Simulation summary

r²SCAN+rVV10 predicts that monoclinic Tl₅At₂Br₃ in C2/m has a nearest neighbours (Tl–Br) of 3.18 Å and a nearest neighbours (Tl–At) of 3.56 Å. r2SCAN predicts that tetragonal InPt₂Ce₂ in P4/mbm has a nearest neighbours (Ce–Pt) of 2.90 Å and a nearest neighbours (Pt–In) of 3.07 Å.